MnAg3 in Pm-3m, cubic by PBEsol → phonon-limited electrical resistivity at room temperature in the lowest-resistivity direction 9.36 μΩ cm, absolute value of the average spin polarisation of the phonon-limited current 0.00 %, maximum current spin polarization in any direction (electron–phonon scattering only) 0.00 %
VS3 in P2_1/m, monoclinic by r2SCAN+rVV10 → phonon mean free path at 50% cumulative lattice thermal conductivity at room temperature (BTE, r2SCAN) 27.9 nm, τ_4ph⁻¹/τ_tot⁻¹ for heat-carrying modes (r2SCAN-BTE, T = 300 K) 15.0 %
Zn3WN4 in Pmn21, temperature: 300 by Boltzmann equation in PET-MAD, on a structure that the potential relaxed and DFT didn't → average lattice thermal conductivity at room temperature from the Boltzmann transport equation with a machine-learned potential 44.47 W/m-K, largest eigenvalue of the κl tensor at room temperature (MLIP + BTE) 46.66 W/m-K, lattice thermal conductivity along the least conductive direction at room temperature (BTE, machine-learned potential) 41.27 W/m-K, ratio of largest to smallest principal lattice thermal conductivity at room temperature from the phonon Boltzmann equation with a machine-learnt potential 1.13, MLIP-BTE average κ_lat at room temperature with no isotope scattering 51.36 W/m-K, average phonon linewidth-to-frequency ratio at room temperature from the Boltzmann transport equation with a machine-learned interatomic potential 0.59 %
Cs2AgIn3Te6 in C2/c, monoclinic by r2SCANh → cell volume per atom 40.8 Å³/atom